DFT results

hybrid DFT (HSE06) run on HfO2 (Pca21), F on O's site, charge 0, spin 1/2, on the O site with 3 Hf at a mean 2.10 Å, about C1 symmetry, nucleus: Hf with 7 O at 2.06 to 2.25 Å, 3.16 Å from the atom with the most spin (remark: hardly checked against measurements for such a metal; this charge is never the stable one; the electron may be partly the host's own; the orbital term is left out, and may be large; the isotropic part lacks core polarization) finished: ¹⁷⁷Hf HFC principal value Aii (lowest in magnitude) = 10.0 MHz, ¹⁷⁷Hf HFC principal value Aii (second largest in magnitude) = -12.1 MHz, largest-magnitude principal value of the ¹⁷⁷Hf hyperfine tensor = -16.5 MHz
hybrid DFT (HSE06) run on HfZrO4 (Pc, No. 7), vacant zirconium site, polar orthorhombic phase, Hf and Zr in alternate (001) planes, charge -1, spin 1/2, about C1 symmetry, nucleus: Hf with 7 O at 2.02 to 2.24 Å, 4.57 Å from the atom with the most spin (remark: the state is in doubt; the isotropic part lacks core polarization) finished: ¹⁷⁷Hf HFC principal value Aii (lowest in magnitude) = 0.61 MHz, ¹⁷⁷Hf HFC principal value Aii (second largest in magnitude) = 0.63 MHz, largest-magnitude principal value of the ¹⁷⁷Hf hyperfine tensor = 2.09 MHz